Calculated properties

When Mn3Ni2AgP3 (Amm2) (-1.6% biaxial strain in the (001) plane) is calculated with GGA-PBEsol, the longest center-to-vertex distance in the Ag coordination polyhedron is 2.885 Å and the εzz (z normal to the (001) plane) is 2.305 %.